DFT results

[PET-OMat-S+D3(BJ) (machine-learned potential)] cubic ordered BaZr0.5Ti0.5O3 [#225], +1.5% [110] uniaxial strain, lateral dimensions fixed (remark: without LO-TO splitting): maximum zone-center phonon frequency (no LO-TO splitting) = 749 1/cm
[SCAN] rhombohedral Al [#166]: DOS near EF (about ±0.4 eV) = 0.200 states/eV per atom
[GGA-PBEsol] AgCu2Al [P-6m2]: ρ × λ parallel to the c axis = 11.75 10⁻¹⁶ Ω m²
[GGA-PBE] hexagonal NiPt2Fe [#187]: magnetization M = 1.05 μ_B/atom
[SevenNet-0 (machine-learned potential)] cubic TiSrO3 [#221]: formation energy = -3.18 eV atom⁻¹; vs measured: formation enthalpy -1670.7 kJ/mol (cubic, 298 K)
[GGA-PBEsol] hexagonal Nb4C3Al [#194]: mass density = 7.117 g/cm3, mean distance to the closest neighbouring atom = 2.265 Å, a-axis length = 3.117 Å, cell length c = 24.11 Å, average distance from the Al site to its 6 nearest neighbors = 2.879 Å; vs measured: density 7 g/cm³ (413 MAX phase), a = 3.13, c = 24.12 Å
[Stillinger-Weber (force field)] trigonal ordered HgS0.5Se0.25Te0.25 [#156], P3m1 configuration, 20% heteroatomic pairs: V/N = 27.7 Å3/atom
[PET-OMat-S (machine-learned potential)] GaSb-I: Vickers hardness (empirical model) = 4.578 GPa, polycrystalline P-wave velocity = 4.032 km s⁻¹, isotropic aggregate VS = 2.393 km s⁻¹, θD^el = 253.8 K; vs measured: Knoop hardness 4.48 GPa (sphalerite, varies by 0.27 GPa with indenter orientation), longitudinal speed of sound 4.3 km/s, transverse speed of sound 2.52 km/s, Debye temperature 266 K
[GGA-PBEsol] monoclinic ordered Mg0.75Cd0.25CuO2 [#6]: DOS near EF (about ±0.4 eV) = 0.629 states/eV per atom, spin polarization ratio near the Fermi energy = -9.05 %, highest spin magnetic moment among all atomic sites = 0.285 Bohr magnetons
[GGA-PBEsol] tetragonal MnHfSr2O6 [#123] (remark: not the ground state): magnetization M = 0.30 μ_B/atom
[PET-OMat-S (machine-learned potential)] cubic AlCdPtSc [#216]: min. optical phonon freq. at Γ (imag. as negative) = 93.19 1/cm
[PET-MAD-S 1.6 (machine-learned potential)] orthorhombic ordered Sn0.1875Si0.3125Ge0.5 [#25]: min. optical phonon freq. at Γ (imag. as negative) = 46.18 1/cm